| crystal | symmetry | functional | density [g cm⁻³] | E_compound − E_competing phases [meV atom⁻¹] | cohesive energy per atom [eV/atom] |
|---|---|---|---|---|---|
| Sc2SbTe5 | C2/m, monoclinic | r2SCAN+rVV10 | 5.59 | 26 | 3.88 |